DFT results

| Crystal | Symmetry | System | Theory | Remark | γ_surf [J/m²] |
|---|---|---|---|---|---|
| H1 K1 O3 Se1(110) surface | P1̄ | 10.0 Å film | r2SCAN+D4 | - | 0.33 |
| Fe1 Si1 Ta1(100) surface | Pnma | 9.2 Å film | r2SCAN+rVV10 | doubtful: it includes the strain energy of another functional's geometry | 3.43 |
| Ca1 Cu2 Zn2(100) surface | I4/mmm | 8.2 Å film | HSE06 | doubtful: it includes the strain energy of another functional's geometry | 0.86 |
| As1 Ba2 Ge1 Pt6(112̄0) surface | R3̄m | 10.0 Å film | PET-MAD-S 1.6 (machine-learned potential) | - | 0.99 |
| Co1 V10(001) surface | C2/m | 11.1 Å film | r2SCAN | - | 3.22 |
| Ca1 Cl1 N1 Sr1(112̄0) surface | R3m | 7.5 Å film | HISS | doubtful: it includes the strain energy of another functional's geometry | 0.87 |
| wolframite-type GaTaO4 | P2/c | (001) surface, 5.0 Å film | PBEsol | - | 1.31 |
| Ag1 Al2 V1(110) surface | P4/mmm | 9.7 Å film | HSE12s | doubtful: it includes the strain energy of another functional's geometry | 1.59 |
| Ba2 F6 Pb1(100) surface | Immm | 8.6 Å film | HISS | doubtful: it includes the strain energy of another functional's geometry | 0.38 |
| GaAl3BAs5 | R3m | (11-20) surface, 7.8 Å film | MS-PBEl | doubtful: it includes the strain energy of another functional's geometry | 0.56 |
| B1 Ga2 P3(010) surface | Cm | 5.4 Å film | PBEsol | - | 1.01 |
| As4 Ga5 P1(100) surface | I4̄m2 | 6.0 Å film | PBEsol | - | 0.77 |
| Nb3 Si2(100) surface | P4/mbm | 6.7 Å film | PBEsol | - | 2.78 |
| Au1 Hf3 Sb2 Zr3(101̄0) surface | P6̄2m | 13.3 Å film | r2SCAN | - | 1.78 |
| Au1 Pd6 Zn2(010) surface | Fmmm | 10.9 Å film | PBEsol | - | 1.84 |
| La1 O3(100) surface | Cmcm | 10.1 Å film | PBEsol | - | 1.24 |